Simulation summary

WTl₂KCl₈ (P2/m)
functional: r2SCAN+U+rVV10 shifted to the HSE06 gap
refractive index along the c axis at 589 nm: 1.39
RI at 589 nm (along b): 1.78
n(589 nm) for E ⊥ bc: 2.07

SrCaMgBi2 (Cmc21)
functional: r2SCAN shifted to the HSE06 gap + SOC
n (E ∥ a, λ = 589 nm): 4.22
RI at 589 nm (along b): 4.01
refractive index along the c axis at 589 nm: 4.30

Na₂YMoO₈P (Ibca)
functional: r2SCAN shifted to the HSE06 gap
n (E ∥ a, λ = 589 nm): 1.74
RI at 589 nm (along b): 1.79
refractive index along the c axis at 589 nm: 1.75

CsKB2Br8 (P-3)
functional: r2SCAN+rVV10 shifted to the HSE06 gap
n(E ⊥ c) at 589 nm: 1.80
refractive index along the c axis at 589 nm: 1.78

CeSrNaBr₆ (P-31c)
functional: r2SCAN+U shifted to the HSE06 gap
n(E ⊥ c) at 589 nm: 1.68
refractive index along the c axis at 589 nm: 1.67

cobalt disulphide (Pnma)
functional: r2SCAN shifted to the HSE06 gap
n (E ∥ a, λ = 589 nm): 4.99
RI at 589 nm (along b): 4.70
refractive index along the c axis at 589 nm: 4.18
experiment: CoS2 (pyrite type, Pa-3): refractive index 2.5 (at 496 nm)

ScMgRbBr₆ (P-31c)
functional: r2SCAN+rVV10 shifted to the HSE06 gap
n(E ⊥ c) at 589 nm: 1.81
refractive index along the c axis at 589 nm: 1.79

CrSc₂Tl₃Se₆ (C2/m)
functional: r2SCAN+rVV10 shifted to the HSE06 gap
n (E ∥ a, λ = 589 nm): 3.40
RI at 589 nm (along b): 3.40
refractive index along c* at a wavelength of 589 nm: 3.71

SbOF3 (Imma)
functional: r2SCAN+rVV10 shifted to the HSE06 gap
n (E ∥ a, λ = 589 nm): 1.69
RI at 589 nm (along b): 1.61
refractive index along the c axis at 589 nm: 1.60

Zn₂CuSr₂P₃ (P6₃/mmc)
functional: r2SCAN shifted to the HSE06 gap
n(E ⊥ c) at 589 nm: 3.63
refractive index along the c axis at 589 nm: 3.35

YbCsI₃ (Pnma)
functional: r2SCAN shifted to the HSE06 gap + SOC
n (E ∥ a, λ = 589 nm): 1.91
RI at 589 nm (along b): 1.91
refractive index along the c axis at 589 nm: 1.90

VNbMnO₆ (Pca2₁)
functional: r2SCAN+U shifted to the HSE06 gap
n (E ∥ a, λ = 589 nm): 2.66
RI at 589 nm (along b): 2.90
refractive index along the c axis at 589 nm: 2.86

W₃CsCl₉ (P-3)
functional: r2SCAN+U+rVV10 shifted to the HSE06 gap
n(E ⊥ c) at 589 nm: 2.53
refractive index along the c axis at 589 nm: 2.49

CaTlO₂Cl (P2₁/m)
functional: r2SCAN shifted to the HSE06 gap
RI at 589 nm (along b): 1.84
n(589 nm) for E ⊥ bc: 1.85
refractive index along the c axis at 589 nm: 2.06

BaHfWN4 (P21/m)
functional: r2SCAN shifted to the HSE06 gap
RI at 589 nm (along b): 2.46
principal refractive index at 589 nm (axis nearly normal to the ab plane): 2.51
refractive index n at 5° from [100] (λ = 589 nm): 2.68

Rb2NaMoOF5 (Fmm2)
functional: r2SCAN+U shifted to the HSE06 gap
n (E ∥ a, λ = 589 nm): 1.55
RI at 589 nm (along b): 1.54
refractive index along the c axis at 589 nm: 1.71